formula; space group; case; functional; remark; result
thortveitite-type indium germanate; C2/m; rhenium dopant on a germanium site (Re_Ge), site fraction 1/8; PBEsol; doubtful: the moment doesn't fit the electron count, so bands are partly filled on this k-mesh; "net magnetic moment of the simulation cell (spin only) 2.124 μB; largest atomic spin magnetic moment 0.845 μB"
monoclinic HfW3C4(010) surface; C2/m; slab thickness = 6.2 Å; MACE-MPA-0 (machine-learned potential); -; γ_surf 2.27 J/m^2
trigonal Hf2TiSe3Te3; P3m1; -; rVV10; doubtful; DOS within ~0.4 eV of EF 0.317 states/eV per atom
GaB2P3; P3m1; Mg substituting for Ga (site 1 of 2), 1 in 8; HSE06; -; theoretical electronic gap between occupied and empty levels 0.000 eV
Ta4Nb3VC8; P2/m; neutral O interstitial, 32-atom cell; SCAN+rVV10; -; DOS within ~0.4 eV of EF 0.332 states/eV per atom
YAg2In; Fm-3m; -; r2SCAN; -; "DOS within ~0.2 eV of EF 0.326 states/eV per atom; average electron speed at the Fermi level 7.681 10⁵ m/s"
tetragonal SrIr2In2; P4/nmm; -; optPBE-vdW; -; DOS within ~0.4 eV of EF 0.422 states/eV per atom
cubic Ni6Zn2N(111) surface; Fm-3m; slab thickness = 16.6 Å; r²SCAN+rVV10; doubtful: it includes the strain energy of another functional's geometry; γ_surf 2.19 J/m^2
cubic Ti3Fe; Pm-3n; -; MACE-MPA-0 (machine-learned potential); -; "ν_VRH 0.401; polycrystalline longitudinal elastic wave velocity vl 5.495 km s⁻¹; transverse sound velocity vt of the polycrystalline aggregate 2.233 km s⁻¹; Debye temperature ΘD from the average sound velocity 305.4 K"
orthorhombic RbKAlF5; Pmmm; -; HSE06; -; "lattice parameter a 3.738 Å; unit-cell edge length b 5.965 Å; c 6.296 Å"
hexagonal ScNb2B6(10-10) surface; P6/mmm; slab thickness = 18.6 Å; HSE06; -; DOS within ~0.2 eV of EF 0.161 states/eV per atom
RhPtPd4; -; (001) film, about 13 Å thick (on the ordered crystal's own axes), with Ni for the outermost Pd; PBEsol; -; net spin moment 0.52 Bohr magnetons per atom
tetragonal TaMo2MnRu2; I4/mmm; -; r²SCAN+rVV10; doubtful: it includes the strain energy of another functional's geometry; ΔHf 0.07 eV per atom
trigonal IrAg2CuAl4; P3m1; -; PET-OMat-S (machine-learned potential); -; mean atomic volume 16.0 Å³ per atom
minium (red lead); -; copper dopant on a lead site (Cu_Pb) (3-fold site), site fraction 1/12; r2SCAN; -; "net magnetic moment of the simulation cell (spin only) 1 μB; largest atomic spin magnetic moment 0.637 μB"
tetragonal RuRhNi2(100) surface; I-4m2; slab thickness = 7.2 Å; HSE12s; -; DOS within ~0.2 eV of EF 0.773 states/eV per atom
orthorhombic Co3Ni(100) surface; Pmmn; slab thickness = 11.9 Å; r2SCAN; -; γ_surf 2.33 J/m^2
tetragonal Ti4TaRu3Al2(110) surface; P4mm; slab thickness = 4.3 Å; BEEF-vdW; -; E_vac − EF 4.41 eV
Mg6CuGa2; P-62m; -; HSE06; -; DOS within ~0.4 eV of EF 0.330 states/eV per atom
hexagonal Sc8Se; P-62m; -; PET-MAD-S 1.6 (machine-learned potential); -; mean atomic volume 23.3 Å³ per atom
tetragonal TaPd; P4/nmm; gallium dopant on a palladium site (Ga_Pd), site fraction 1/16; SCAN+rVV10; -; DOS within ~0.4 eV of EF 0.624 states/eV per atom
cubic Na2PdH6(111) surface; Fm-3m; slab thickness = 12.5 Å; HSE12s; -; electron affinity χ 2.25 eV
triclinic LaTl5S4; P-1; neutral vacant sulfur site (Va_S) (next to 2 La and 4 Tl), supercell size: 30 atoms; PBEsol; -; "theoretical largest gap near EF 0.557 eV; theoretical electronic gap between occupied and empty levels 0.089 eV"
tetragonal AuHf(001) surface; P4/nmm; slab thickness = 6.3 Å; rMS-RPBEl; doubtful: it includes the strain energy of another functional's geometry; γ_surf 2.66 J/m^2